HfTi2Pt4As4 (I-42m) | HSE | computed band gap 1.3 eV
Cu3Si2 (R-3m) | GGA-PBEsol | DOS near EF (about ±0.2 eV) 0.268 states/eV per atom
Li2LaAlO4 (I-42m), +1.6% biaxial strain in the (110) plane | r²SCAN | lattice parameter a 5.201 Å | lattice parameter c 6.766 Å | mass per unit volume 4.425 g/cm3 | average nearest-neighbor distance 1.909 Å | shortest La nearest-neighbour distance 2.413 Å | d_max from La to its first coordination shell 2.839 Å
CaMgZnAl (F-43m), at 1.5 GPa | WC | DOS near EF (about ±0.2 eV) 0.294 states/eV per atom | mean Fermi speed 9.423 10⁵ m/s
LiAgMgSiSe3Te (P1) | HISS+SOC | cell volume per atom 26 Å³ per atom
LuInNb2O8 (Cm) | GGA-PBEsol | orientationally averaged effective hole mass (harmonic average) 3.466 m_0 | shear modulus (VRH average) 42.99 GPa | Hill-averaged Young's modulus 118.2 GPa | Poisson's ratio (Hill) 0.374 | polycrystalline longitudinal sound velocity 6.083 km/s
Ta2NbCN2 (Ama2) | PBEsol+DMFT | largest lasting magnetic moment of any d shell in the paramagnetic regime 0.081 Bohr magnetons | maximum instantaneous local moment of a d shell 1.602 Bohr magnetons | quasiparticle mass renormalisation 1.021
CaV2PdO8 (P-3) | r²SCAN | electron effective mass m* 2.78 m_0
VNi2 (I4/mmm) | HSE | DOS near EF (about ±0.4 eV) 0.376 states/eV per atom | maximum zone-centre vibrational frequency of the computational cell 294.7 cm⁻¹
MgZn5Se4Te2 (P3m1) | r²SCAN | ΔHf -0.8 eV per atom
ZrS2 (R-3m) | HSE06+D3(BJ) | computed band gap 1.3 eV; vs experiment: ZrS2 (phase not stated): band gap = 1.68 eV (indirect)
CrCo2Ni2 (C2/m) | r²SCAN (remark: doubtful) | DOS near EF (about ±0.4 eV) 1.018 states/eV per atom | spin polarisation of the electronic states near the Fermi level -51.97 % | maximum zone-centre vibrational frequency of the computational cell 280.0 cm⁻¹ | largest single-site spin moment (m_max) 2.456 Bohr magnetons | energy relative to the composition-weighted average of CrCo4 and CrNi4 in their I4/m forms -12.95 meV per atom
AgCu2AsTe4 (I-42m) | PET-OMAD-S (machine-learned potential) | cell volume per atom 27 Å³ per atom
Zr3As (Pm-3n) | r2SCAN+SOC | computed band gap 0.0 eV
CsK4CuO2S (P4/mmm) | GGA-PBEsol | frequency of the lowest Γ-point optical mode (negative values denote imaginary frequencies) 45.15 cm⁻¹
BeHgZn2S4 (I-42m) | r²SCAN (remark: without LO-TO splitting) | top zone-centre optical mode 531 cm⁻¹